NaZnHCl2 in Pmmm, #47, at 5 GPa by GGA-PBE -> a-axis length 3.348 Å, b-axis length 3.449 Å, lattice constant c 6.889 Å, D_calc 3.346 g/cc, average nearest-neighbor distance ⟨dNN⟩ 2.259 Å, smallest first-neighbour distance of zinc 1.674 Å
MoCo2Si6 in P-3m1, at 5 GPa by GGA-PBE -> a-axis length 3.629 Å, lattice constant c 10.64 Å, D_calc 5.232 g/cc, average nearest-neighbor distance ⟨dNN⟩ 2.290 Å
TiVCN in P4/mmm, +3% uniaxial strain along [001] by GGA-PBEsol -> a-axis length 2.953 Å, lattice constant c 4.259 Å, D_calc 5.580 g/cc, average nearest-neighbor distance ⟨dNN⟩ 2.088 Å, smallest first-neighbour distance of nitrogen 2.088 Å, distance from nitrogen to the furthest atom in its first coordination sphere 2.130 Å
Fe3Co2O5 in R-3m by GGA-PBEsol -> a-axis length 3.062 Å, lattice constant c 34.70 Å, D_calc 6.459 g/cc, average nearest-neighbor distance ⟨dNN⟩ 2.104 Å, smallest first-neighbour distance of cobalt 2.095 Å, distance from cobalt to the furthest atom in its first coordination sphere 2.116 Å
Ge3Si5C5Sn3 in R3m, #160, +1.5% biaxial strain in the (0001) plane by GGA-PBE -> a-axis length 3.646 Å, lattice constant c 71.32 Å, D_calc 4.699 g/cc, average nearest-neighbor distance ⟨dNN⟩ 2.108 Å, smallest first-neighbour distance of carbon 1.891 Å, distance from carbon to the furthest atom in its first coordination sphere 2.232 Å
LiMg2 in P63/mmc, #194, -2% uniaxial strain along [0001] by GGA-PBE -> a-axis length 3.160 Å, lattice constant c 14.82 Å, D_calc 1.440 g/cc, average nearest-neighbor distance ⟨dNN⟩ 3.022 Å, smallest first-neighbour distance of lithium 3.022 Å, distance from lithium to the furthest atom in its first coordination sphere 3.160 Å
Co9PtNi2 in P4/mmm, #123 by GGA-PBEsol -> a-axis length 3.520 Å, lattice constant c 10.47 Å, D_calc 10.79 g/cc, average nearest-neighbor distance ⟨dNN⟩ 2.447 Å, smallest first-neighbour distance of nickel 2.441 Å, distance from nickel to the furthest atom in its first coordination sphere 2.489 Å
Li2La2Sn3Se10 in I4/mmm, at 4 GPa by GGA-PBEsol -> a-axis length 5.068 Å, lattice constant c 29.32 Å, D_calc 6.339 g/cc, average nearest-neighbor distance ⟨dNN⟩ 2.657 Å, ⟨dNN⟩ (Sn site, 6-fold coordination) 2.649 Å
LiCaAgAl in F-43m, at 7.5 GPa by GGA-PBEsol -> a-axis length 6.487 Å, D_calc 4.426 g/cc, average nearest-neighbor distance ⟨dNN⟩ 2.809 Å, smallest first-neighbour distance of lithium 2.809 Å, distance from lithium to the furthest atom in its first coordination sphere 2.809 Å, (V − V0)/V0 -11.53 %
Sn2SiGeO8 in Immm, #71, +1% biaxial strain in the (001) plane by GGA-PBE -> a-axis length 6.128 Å, b-axis length 6.498 Å, lattice constant c 6.551 Å, D_calc 5.934 g/cc, average nearest-neighbor distance ⟨dNN⟩ 1.896 Å, smallest first-neighbour distance of germanium 1.877 Å
AlB3N4 in Pmm2, at 3 GPa by PBE+D3(BJ) -> a-axis length 2.631 Å, b-axis length 5.985 Å, lattice constant c 4.696 Å, D_calc 2.592 g/cc, average nearest-neighbor distance ⟨dNN⟩ 1.496 Å, smallest first-neighbour distance of boron 1.363 Å
Zr11VO24 in Pmm2, #25, +1% biaxial strain in the (001) plane by GGA-PBE -> a-axis length 7.335 Å, b-axis length 10.85 Å, lattice constant c 5.251 Å, D_calc 5.714 g/cc, average nearest-neighbor distance ⟨dNN⟩ 2.042 Å, smallest first-neighbour distance of oxygen 1.837 Å